- La2RuB10 in Pbam: r²SCAN electrons per atom (filled shells, La 5d) 1.7, band centre from the Fermi level (filled shells, La 5d) -3.96 eV, electrons per atom (filled shells, La 4f) 0.2, band centre from the Fermi level (filled shells, La 4f) -2.19 eV, electrons per atom (filled shells, Ru 4d) 7.0, band centre from the Fermi level (filled shells, Ru 4d) -2.52 eV
- Nb6ZrK2Cl18 in No. 148: r²SCAN other spins edge below the valence band top 1.11 eV, other spins edge above the conduction band bottom 0.08 eV
- La3IrAu2 in C2/m: r²SCAN unscreened plasma energy of free electrons 3.38 eV, least unscreened plasma energy over polarisations 3.31 eV, lowest plasmon 2.46 eV, width of clear window above plasmon 0.00 eV, plasmonic quality −ε1/ε2 at 633 nm 1.3, sunlight absorbed by an opaque piece 39 %
- TaNi2 in I4/mmm: r²SCAN interband ε2 (0.5 eV) 4.6, interband ε2 (0.75 eV) 17, interband ε2 (1 eV) 11, interband ε2 (1.25 eV) 11, interband ε2 (1.5 eV) 14, interband ε2 (2 eV) 21
- SnAu2Ca2 in No. 71: r²SCAN absorption of a small sphere in water (400 to 700 nm) 27 μm²/μm³, absorption of a small sphere in water (700 to 1350 nm) 3.6 μm²/μm³
- Ga3CsS5 in No. 14: r²SCAN+rVV10 mean Bader charge (Cs) 0.84 e, mean Bader charge (Ga) 1.31 e, mean Bader charge (S) -0.96 e
- ZnCu2La8 in No. 12: r²SCAN interband ε2 (0.5 eV) 94, interband ε2 (0.75 eV) 67, interband ε2 (1 eV) 49, interband ε2 (1.25 eV) 41, interband ε2 (1.5 eV) 35, interband ε2 (2 eV) 23
- Y4Al2O in I4/mmm: r²SCAN bulk modulus 71 GPa
- CaC2-type SrC2: r²SCAN (remark: elastically unstable) density 3.24 g/cm³; vs experiment: density = 3.19 g/cm³ (pycnometry)
- NiVSe3 in Ama2: r²SCAN+rVV10 plasma frequency 2.10 eV, rms Fermi velocity 2.36 ×10⁵ m/s, resistivity times mean free path 28.6 ×10⁻¹⁶ Ω m², lowest plasma frequency 1.00 eV, highest plasma frequency 2.80 eV, resistivity times mean free path along best axis 17.4 ×10⁻¹⁶ Ω m²
- PtCuIn in P4/nmm: r²SCAN states at the Fermi level per eV per atom of its element (Pt 5d) 0.27, states at the Fermi level per eV per atom of its element (Cu 3d) 0.13, states at the Fermi level per eV per atom of its element (In 5s) 0.16, states at the Fermi level per eV per atom of its element (In 5p) 0.32
- ULiNa2O4 in No. 139: r²SCAN+U theoretical least direct gap 2.35 eV, theoretical band gap with spin-orbit coupling 1.92 eV
- IrCo2Cr in No. 123: r²SCAN site moments (Cr) -2.84 μB, site moments (Co) 1.75 μB, site moments (Ir) 0.51 μB
- Mn2PbBr6 in No. 12: r²SCAN+U+rVV10 mean electron mass 0.83 m_e
- Pd4YLa2Ge3 in No. 115: r²SCAN nearest neighbours (Pd–Ge) 2.49 Å, nearest neighbours (Y–Pd) 2.80 Å, nearest neighbours (La–Ge) 3.26 Å
- Ti3Ru2Pd in P4/mmm: r²SCAN interband ε2 (0.5 eV) 61, interband ε2 (0.75 eV) 37, interband ε2 (1 eV) 30, interband ε2 (1.25 eV) 24, interband ε2 (1.5 eV) 21, interband ε2 (2 eV) 23
- SnAg2Ba8 in No. 1: r²SCAN mean Bader basin volume (Ba) 44.5 Å³, mean Bader basin volume (Ag) 51.4 Å³, mean Bader basin volume (Sn) 61.8 Å³
- AuPS2 in No. 8: r²SCAN+rVV10 mean Bader charge (Au) 0.18 e, mean Bader charge (P) 1.15 e, mean Bader charge (S) -0.67 e
- PdRhCo2 in No. 123: r²SCAN mean interband ε2 from 800 to 2500 nm 49
- MnPd10 in C2/m: r²SCAN nearest neighbours (Mn–Pd) 2.73 Å, nearest neighbours (Pd–Pd) 2.74 Å
- Al6Ca2Sr in No. 191: r²SCAN interband ε2 (3 eV) 14, interband ε2 (5 eV) 4.1
- Ag3SCl in No. 4: r²SCAN electron density of states mass 0.29 m_e, effective density of conduction states at 300 K 3.9e+18 per cm³, distance to the next conduction band 1.07 eV, hole mass 1.2 m_e, hole density of states mass 2.2 m_e, effective density of valence states at 300 K 8.4e+19 per cm³
- Sn3InCa2 in No. 65: r²SCAN shear modulus 22.8 GPa, Young's modulus 58.3 GPa, Poisson ratio 0.28, density 5.66 g/cm³, hydrostatic bulk modulus 43.8 GPa, universal anisotropy index 0.17
- Sn3Pd2RhYLa2 in No. 38: r²SCAN states at the Fermi level per eV per atom of its element (La 5d) 0.46, states at the Fermi level per eV per atom of its element (La 4f) 0.053, states at the Fermi level per eV per atom of its element (Y 4d) 0.42, states at the Fermi level per eV per atom of its element (Rh 4d) 0.27, states at the Fermi level per eV per atom of its element (Pd 4d) 0.10, states at the Fermi level per eV per atom of its element (Sn 5s) 0.015
- GaHgF6 in No. 2: HSE sizes of the largest moments within atomic spheres (Hg) 0.37 μB, sizes of the largest moments within atomic spheres (F) 0.16 μB
- ZnNbHf2 in No. 123: r²SCAN energy of formation -0.08 eV/atom
- Ga2CuBa2 in No. 12: r²SCAN volume 28.1 Å³/atom
- Ta5HfC4 in No. 12: r²SCAN (remark: metallic, and in good metals electrons carry most of the heat) bulk over shear modulus 1.94, longitudinal sound speed 5.57 km/s, transverse sound speed 3.08 km/s, mean sound speed 3.43 km/s, Debye temperature 433 K, minimum lattice thermal conductivity 1.2 W/(m K)
- Cu2Mg3Sr in No. 191: r²SCAN nearest neighbours (Mg–Cu) 2.74 Å, nearest neighbours (Sr–Cu) 3.22 Å
- Al2GaLa2Ge in No. 187: r²SCAN (remark: metallic, and in good metals electrons carry most of the heat) bulk over shear modulus 1.31, longitudinal sound speed 5.19 km/s, transverse sound speed 3.19 km/s, mean sound speed 3.52 km/s, Debye temperature 363 K, minimum lattice thermal conductivity 0.77 W/(m K)
- CsCu2AuS2 in C2/m: r²SCAN+SOC valence spin splitting 0.00 meV, valence spin splitting coefficient α 0.00 eV Å, conduction spin splitting 0.00 meV, conduction spin splitting coefficient α 0.00 eV Å
- La2SrBaSe4 in No. 10: r²SCAN+rVV10 width of hyperbolic range 0.00 eV, mean interband ε2 from 800 to 2500 nm 2.6